DFT results

formula & space group & case & theory & result \\
\hline
Nb$_{2}$WMo intermetallic & #225 & - & DFT (PBEsol) & atomic volume 16 Å³/atom \\
Ti4SnC2Se & P-6m2 & - & r²SCAN+rVV10 & DOS within ~0.2 eV of E$_{F}$ 0.426 states/eV per atom \\
Ba$_{2}$Li$_{2}$PSb & #187 & neutral antimony-on-phosphorus antisite, 24-atom host supercell & HSE06 hybrid DFT & calculated largest energy gap near the Fermi level 1.253 eV; calculated occupied-unoccupied gap 1.253 eV \\
Cd$_{2}$GeSe$_{4}$ & #121 & (101) surface, 5.2 Å thick film & HISS & calculated electronic band gap 3.4 eV \\
CaAl$_{2}$Se$_{4}$ (calcium aluminum selenide) & #97 & (100) surface, 3.7 Å thick film & HSE06 hybrid DFT & calculated electronic band gap 3.7 eV \\
Fe$_{2}$Pt$_{2}$PdNi intermetallic & #8 & (010) surface, 3.8 Å thick film & HSE06 hybrid DFT & WF 4.8 eV \\
MnFeAl$_{2}$ intermetallic & - & (110)-oriented film, approximately 8 Å thick, with Ru on the outermost Fe sites & HSE06 hybrid DFT & DOS within ~0.2 eV of E$_{F}$ 0.338 states/eV per atom; spin polarization P close to the Fermi level -9.73 %; largest atomic spin magnetic moment 3.820 μB \\
HfZrNb2S8 & C2/m & Br substituting for S (site 1 of 4), 1 in 16 & HSE06+D3(BJ) & DOS within ~0.4 eV of E$_{F}$ 0.179 states/eV per atom \\
AgAsLi$_{2}$S$_{2}$Se$_{2}$ & #42 & - & DFT (PBEsol) & atomic volume 22 Å³/atom \\
C$_{2}$HfN$_{3}$Ti$_{4}$ & #160 & sulfur substituting for carbon (next to 6 Ti), 1 of 8 replaced & r2SCAN meta-GGA & ΔE$_{sub}$ 0.4 eV \\
CaTaN$_{2}$ (calcium tantalum nitride) & #166 & (10$\bar{1}$0) surface, 5.4 Å thick film & rev-vdW-DF2 & surface energy γ 2.2 J/m^2 \\
Co$_{2}$InIr$_{2}$Ti$_{2}$Zn & #115 & - & r2SCAN meta-GGA & DOS within ~0.4 eV of E$_{F}$ 0.403 states/eV per atom; spin polarization P close to the Fermi level 31.62 %; largest atomic spin magnetic moment 1.249 μB \\